Within r2SCAN+rVV10, Pb2MnNbO6 (lead manganese niobium oxide) (space group P1, #1) is found to have a D_calc of 8.61 g/cc and a cohesive energy of 5.46 eV per atom.

Within r²SCAN, KBa2Nb3O10 (potassium barium niobium oxide) (space group Amm2, #38) is found to have a D_calc of 5.13 g/cc and a cohesive energy of 6.33 eV per atom.

Within r2SCAN+U, Cs3NiO2(O2)2 (space group P-1, #2) is found to have a D_calc of 4.03 g/cc and an energy relative to the most stable decomposition products of 16 meV atom⁻¹.

Within r²SCAN, LaAu2ZnSi (lanthanum gold zinc silicide) (space group I4mm, #107) is found to have a D_calc of 10.37 g/cc, a cohesive energy of 4.04 eV per atom and a DOS at the Fermi level of 0.34 per eV per atom.

Within r2SCAN+rVV10, BaCuScSe3 (barium copper scandium selenide) (space group Cmcm, #63) is found to have a D_calc of 5.63 g/cc, an energy relative to the most stable decomposition products of -57 meV atom⁻¹ and a cohesive energy of 4.86 eV per atom.

intermetallic Na2Pb3 (space group P4_132, #213) was studied in r²SCAN, where its D_calc equals 7.73 g/cc, its energy relative to the most stable decomposition products equals 65 meV atom⁻¹, its cohesive energy equals 2.28 eV per atom and its DOS at the Fermi level equals 0.29 per eV per atom.

iridium(III) oxide (Ir2O3) (space group Pbcn, #60) was studied in r²SCAN, where its D_calc equals 13.65 g/cc and its cohesive energy equals 5.06 eV per atom.

Within r²SCAN, iron(II) sulfide (FeS) (space group I-4m2, #119) is found to have a D_calc of 3.87 g/cc, an energy relative to the most stable decomposition products of 52 meV atom⁻¹ and a cohesive energy of 4.31 eV per atom. Experiment gives FeS (NiAs type, P63/mmc) a cohesive energy of 4.14 eV per atom. Experiment gives FeS (hexagonal) a density of 4740 kg/m³ (298 K).

ScGe (space group Pnma) was studied in GGA-PBE, where its D_calc equals 5.06 g/cc, its energy relative to the most stable decomposition products equals 12 meV atom⁻¹, its cohesive energy equals 4.74 eV per atom and its DOS at the Fermi level equals 0.47 per eV per atom.

Within r2SCAN+rVV10, K2PdC2 (space group P-3m1) is found to have a D_calc of 2.97 g/cc, an energy relative to the most stable decomposition products of -6 meV atom⁻¹ and a cohesive energy of 4.38 eV per atom.

Be2CrF6 (space group C2/c) was studied in r2SCAN+rVV10, where its D_calc equals 2.96 g/cc, its energy relative to the most stable decomposition products equals 50 meV atom⁻¹ and its cohesive energy equals 5.10 eV per atom.

Within r²SCAN, matlockite-type SrBrF (space group P4/nmm) is found to have a D_calc of 4.70 g/cc, an energy relative to the most stable decomposition products of -60 meV atom⁻¹ and a cohesive energy of 4.72 eV per atom.

Tl4Mn3Cl12 (thallium manganese chloride) (space group Im-3m, #229) was studied in r²SCAN, where its D_calc equals 4.79 g/cc, its energy relative to the most stable decomposition products equals 6 meV atom⁻¹, its cohesive energy equals 3.13 eV per atom and its DOS at the Fermi level equals 0.13 per eV per atom.

Within r2SCAN+U, SrGdCoO4 (space group I4mm) is found to have a D_calc of 7.20 g/cc and an energy relative to the most stable decomposition products of 18 meV atom⁻¹.

Within r²SCAN, tetragonal scheelite BiVO4 (space group I41/a) is found to have a D_calc of 7.06 g/cc, an energy relative to the most stable decomposition products of -62 meV atom⁻¹ and a cohesive energy of 5.17 eV per atom. As measured, BiVO4 (pucherite, Pbcn) has a density of 6.57 g/cm³ (calculated from X-ray cell).

Within GGA-PBE, ordered Cs2.5K0.5S (space group I4/mcm, #140) is found to have a D_calc of 2.45 g/cc, an energy relative to the most stable decomposition products of 53 meV atom⁻¹, a cohesive energy of 2.05 eV per atom and a DOS at the Fermi level of 0.09 per eV per atom.

magnesium hydroxybromide (Mg(OH)Br) (space group P6_3mc, #186) was studied in r2SCAN+D3, where its D_calc equals 3.63 g/cc and its energy relative to the most stable decomposition products equals 32 meV atom⁻¹.

Na3TaSe4 (space group I-43m) was studied in r²SCAN, where its D_calc equals 4.51 g/cc and its cohesive energy equals 3.82 eV per atom.

Within r²SCAN, intermetallic TiMo2Sn (space group Ama2, #40) (without spin polarization) is found to have a D_calc of 8.91 g/cc, a cohesive energy of 4.98 eV per atom and a DOS at the Fermi level of 0.40 per eV per atom.

intermetallic MgTaIrPt (space group Cm, #8) was studied in r²SCAN, where its D_calc equals 15.00 g/cc, its energy relative to the most stable decomposition products equals 208 meV atom⁻¹, its cohesive energy equals 6.19 eV per atom and its DOS at the Fermi level equals 0.54 per eV per atom.

Pt2AuS2Cl2 (space group C2/m, #12) was studied in r2SCAN+D4, where its D_calc equals 7.56 g/cc.

Within r2SCAN+rVV10, CsRbO (cesium rubidium oxide) (space group P-62m, #189) is found to have a D_calc of 5.17 g/cc, an energy relative to the most stable decomposition products of 32 meV atom⁻¹ and a cohesive energy of 2.61 eV per atom.

uranium trioxide (UO3) (space group C222_1, #20) (without spin polarization) was studied in r²SCAN, where its D_calc equals 7.88 g/cc and its cohesive energy equals 6.67 eV per atom. As measured, UO3 (orthorhombic) has a density of 7.29 g/cm³.

ordered Mg0.5Zn0.5Te (space group Pna2_1, #33) was studied in r2SCAN+rVV10, where its D_calc equals 4.66 g/cc, its energy relative to the most stable decomposition products equals 17 meV atom⁻¹ and its cohesive energy equals 2.89 eV per atom.